DFT results

CCSD(T)-corrected RPA+rSE//r2SCAN+rVV10 run on GaMe3 adsorbed on α-quartz SiO2(0001) with 9.7 geminal silanols per nm², molecular adsorbate, areal density 0.70 nm⁻² (remark: not checked against measurements) finished: adsorption energy (negative if bound) = -0.59 eV
rev-vdW-DF2 run on SiH2Br* → SiH2* + Br* on Mo(110) (remark: not checked against measurements) finished: reaction energy (each species adsorbed separately) = -1.19 eV
transition-state theory on ωB97M-V//r2SCAN+rVV10 run on amorphous HfO2 with 6.7 OH per 100 Å² of surface, reaction O-H* + Si(nPr)(OMe)3 → O-Si(nPr)(OMe)2* + MeOH (Si(nPr)(OMe)3 = trimethoxy(propyl)silane), supercell area 1.19 nm², p_gas = 10 Pa (remark: r2SCAN+rVV10 missed its lab check on sticking probabilities; one patch of a glass that a learned potential made; other bonds change too) finished: log10 of the net rate per site in s⁻¹, ignoring competing reactions (150 °C) = 0.4, log10 of the net rate per site in s⁻¹, ignoring competing reactions (250 °C) = 0.9, log10 of the net rate per site in s⁻¹, ignoring competing reactions (350 °C) = -0.1, log10 of the net rate per site in s⁻¹, ignoring competing reactions (450 °C) = -0.9
ωB97M-V/SMD//B3LYP-D4 run on the first intermediate in the aqueous cleavage of the Hf-O bond of Hf(OH)3-OTi(OH)3 (a cluster model of doped or mixed HfO2) by HF, 3 further explicit waters, etchant at 1 mol/L, a path on which the metal first binds the new group; at this point: with the bond whole and a new group other than water on the metal finished: Hf-O Wiberg bond order (bond to the leaving group) = 0.61, intrinsic atomic orbital charge on the central Hf = 1.75 e, intrinsic atomic orbital charge on the leaving O = -0.77 e, Hf-F Wiberg bond order (new bond) = 0.68
ωB97M-V//ωB97X-D3(BJ) run on ionizing collision of an electron with a free CH2FCHF2 molecule producing CHF2CHF + H⁺ + 2e, parent molecule: 1,1,2-trifluoroethane finished: thermochemical threshold energy at 0 K = 17.72 eV
r2SCAN run on amorphous oxide with a metal composition of In:Ga:Zn = 4:2:3, Ga atom (bonded to 4 O; 3.96 Å from the defect) at interstitial H (charge -1; as H on metal; nearest metals In at 1.9 Å, In at 2.1 Å, In at 3.0 Å, Zn at 3.3 Å and Ga at 3.6 Å) (remark: not checked against measurements; a learned potential made the glass; usually not the lowest form at this charge; without the cell's charged background, about 0.2 eV higher per unit of positive charge; with the core hole its sign may differ) finished: initial-state Ga 1s binding-energy shift (relative to its element's mean in the defect-free film) = 0.29 eV, initial-state Ga 1s binding-energy shift (relative to the same atom without the defect) = -0.06 eV
harmonic transition-state theory on r2SCAN+rVV10//rev-vdW-DF2 run on reaction CH2CH* → CH2C* + H* on Ru/Si-terminated CsCl-type RuSi(110) (remark: the same calculation in rev-vdW-DF2 missed its lab check on barriers) finished: log10 of the forward rate constant in s⁻¹ (200 °C) = 10.8, log10 of the forward rate constant in s⁻¹ (300 °C) = 11.2, log10 of the forward rate constant in s⁻¹ (400 °C) = 11.5, log10 of the backward rate constant in s⁻¹ (300 °C, per site at unit coverages) = 10.9
RPBE run on a single Cu adatom on one layer of pseudomorphic Re on Ru(0001) (remark: not checked against measurements; the added element's arrangement is assumed) finished: hopping diffusion barrier in the easiest direction = 0.118 eV
r2SCAN+rVV10 run on wz-AlN with a cation-site La concentration of 33.3%, single-domain (0001) epitaxial film, -3% biaxial strain, alloy modeled by one Al32La16N48 SQS (remark: not checked against measurements; functionals disagree widely) finished: piezoelectric constant e33 = 0.32 C/m²
HSE06 + transition-state theory with r2SCAN prefactors run on an O vacancy in amorphous Ga-Zn oxide (Ga:Zn = 1:2) (remark: a learned potential made the glass; not checked against measurements) finished: standard deviation over samples of the activation energy of the defect's diffusivity (charge +2, 100 to 400 °C) = 0.31 eV
r2SCAN+rVV10 run on a shorted capacitor of polar (Pca21) ZrO2 (001) between C-ended TaC(111) electrodes, 8 cation planes thick, rock-salt TaC strained to fit the film, abrupt single-domain model, polarization counted from cubic fluorite, at the interface that the polarization points toward (remark: not checked against measurements; an electrode reconstructed; the film reconstructed here) finished: areal density of contacts from the film's O to the electrode's C = 5.0 per nm², shortest length of contacts from the film's O to the electrode's C = 1.38 Å, mean length of contacts from the film's O to the electrode's C = 1.39 Å, areal density of contacts from the film's Zr to the electrode's C = 17.5 per nm², shortest length of contacts from the film's Zr to the electrode's C = 2.22 Å, mean length of contacts from the film's Zr to the electrode's C = 2.52 Å
unimolecular rate theory on ωB97M(2)//PBE0-D3(BJ) run on gaseous AlHBr2, 10 Pa in 100 Pa N2 (remark: the same calculation in ωB97M-V missed its lab check on main-group rates) finished: log10 of the total one-step unimolecular decomposition rate in s⁻¹ (100 °C) = -26.3, log10 of the total one-step unimolecular decomposition rate in s⁻¹ (200 °C) = -18.3, log10 of the total one-step unimolecular decomposition rate in s⁻¹ (300 °C) = -13.1, log10 of the total one-step unimolecular decomposition rate in s⁻¹ (400 °C) = -9.6
r2SCAN on r2SCAN+rVV10 geometries run on pristine RuAl(110), surface Ru atom (bonded to 6 Al and 4 Ru, and to N of the adsorbate; 0.2 Å above the adsorbate-free surface's top heavy atom) beside intact adsorbed tBuNH2, adsorbed at a surface density of 1.00 × 10¹⁴ per cm² finished: Bader charge of Ru (ground state) = -1.49 e, Bader charge of Ru (with the core hole, counting its charge) = -1.36 e
LDA run on Zr-substituted perovskite SrTiO3 (1 Zr on Ti sites per 4 formula units), P1 phase in a (110) film epitaxially constrained to the SrRuO3 lattice, referred to pseudocubic axes a ≤ b (remark: not checked against measurements; for one orientation of the dopants; omits the quantum motion that keeps real SrTiO3 non-polar; includes local shifts around the defects) finished: mean polar displacement of Ti along a = 0.045 Å, mean polar displacement of Ti along b = 0.039 Å, mean polar displacement of Ti along c = 0.038 Å
LAK on r2SCAN geometries run on amorphous Ga-Zn-O with Ga:Zn = 2:1, O atom (bonded to 1 Ga and 3 Zn at 1.84 to 2.18 Å), melt-quench model no. 1, without defects (remark: such values missed their lab check; a learned potential made the glass) finished: quadrupole coupling C_Q of ¹⁷O = -3.46 MHz
rev-vdW-DF2 run on surface reaction CHCHCCCH(a) → CHCCCH(a) + CH(a) over Si-terminated IrSi(011) (axes b < a < c) (remark: not checked against measurements) finished: reaction energy (each species adsorbed separately) = 1.43 eV
r2SCAN+rVV10 run on C2H6 on the clean rutile TiO2(110) surface, molecular adsorbate, areal density 0.87 nm⁻² finished: deformation energy of the surface = 0.03 eV, deformation energy of the adsorbate = 0.05 eV, interaction energy of the deformed adsorbate and surface = -0.54 eV, nonlocal dispersion term of the adsorption energy = -0.24 eV
harmonic transition-state theory on RPBE//rev-vdW-DF2 run on CH3C(O)CHCHCHCH* → CH2C(O)CHCHCHCH* + H* on Rh(111) finished: log10 of the forward rate constant in s⁻¹ (200 °C) = 7.8, log10 of the forward rate constant in s⁻¹ (300 °C) = 8.6, log10 of the forward rate constant in s⁻¹ (400 °C) = 9.3, log10 of the backward rate constant in s⁻¹ (300 °C, per site at unit coverages) = 6.8
LAK on r2SCAN geometries run on amorphous In-Ga-O with In:Ga = 3:1, O atom (bonded to 4 In at 2.13 to 2.19 Å), melt-quench model no. 3, without defects (remark: such values missed their lab check; a learned potential made the glass) finished: quadrupole coupling C_Q of ¹⁷O = -1.36 MHz
transition-state theory on HSE06-D3(BJ)//r2SCAN+rVV10 run on hydroxylated monoclinic ZrO2(-111), with 4.5 bridging OH per nm², reaction O-H* + Ru(tmm)(CO)3 → O-Ru(CO)3(tmm·H)* (Ru(tmm)(CO)3 = tricarbonyl(trimethylenemethane)ruthenium) at a full inhibitor layer of butylphosphonic acid (bound by BuPO3H2 + OH* → PC4H10O3* + H2O; 4.5 per nm²), 1.33 nm² cell, gas at 10 Pa (remark: not checked against measurements; a structure isn't fully relaxed; from a constrained structure, not a true saddle; other bonds change too; the reference layer relaxed to a lower form; with estimated vibrations) finished: log10 of the rate constant of the reaction from the adsorbed state in s⁻¹ (250 °C) = -56.6
r2SCAN+rVV10 run on a free-standing (001) film of 12 cation layers cut from polar orthorhombic (Pca21) Hf0.5Zr0.5O2, polar axis c, Hf and Zr in alternate planes, with 2 H2O taken up on each face and 1 × (H⁺ taken off on the positive face and H⁺ added on the negative face) per 26 Å² cell (remark: not checked against measurements) finished: mean bond length of OH bound to 2 cations (at the polarization's negative face) = 2.19 Å, mean Bader charge of OH bound to 2 cations (at the polarization's negative face) = -0.69 e, mean bond length of H2O bound to 1 cation (at the polarization's negative face) = 2.28 Å, mean Bader charge of H2O bound to 1 cation (at the polarization's negative face) = -0.02 e
LAK on r2SCAN geometries run on amorphous InGaZnO4 with a low mass density of 5.24 g cm⁻³, O atom (bonded to 1 In and 3 Zn; to 1 In and 2 Zn without the defect; 3.68 Å from the defect) at interstitial H (charge +1; as a hydroxyl; nearest metals Zn at 2.6 Å, Zn at 2.6 Å, In at 2.8 Å, In at 2.9 Å and Ga at 3.2 Å) (remark: such values missed their lab check; a learned potential made the glass) finished: quadrupole coupling C_Q of ¹⁷O = 2.36 MHz
TASK run on a-HfO2/a-In3GaZn2O8 interface with a nearby oxygen vacancy, site with 1 Ga, 1 In and 1 Zn neighbors in amorphous In3GaZn2O8, 5.5 Å away from interface 2 (remark: one site in one model; the glass itself may hold the carrier; a nearby site is lower; a lower state of another sort isn't counted; not converged with the cell's size; a lower structure may be missing; the same calculation in HSE06 missed its lab check) finished: transition level above valence band of amorphous In3GaZn2O8 (+2/0) = 1.81 eV
PBEsol ΔSCF on r2SCAN+rVV10 geometries run on Si(100)-p(2×2) (clean, buckled dimers), surface Si atom (bonded to 3 Si, and to O of the adsorbate; 1.4 Å below the adsorbate-free surface's top heavy atom) beside reacted N2O (split into N2 (with no bond to the surface) and O (on Si)), adsorbed at a surface density of 0.85 × 10¹⁴ per cm² (remark: other products may be lower) finished: core-level Si 2p3/2 binding energy (from the vacuum level of the adsorbate-free surface, calibrated to one measured line) = 105.05 eV, core-level Si 2p3/2 binding-energy shift (relative to the substrate's own line) = 0.71 eV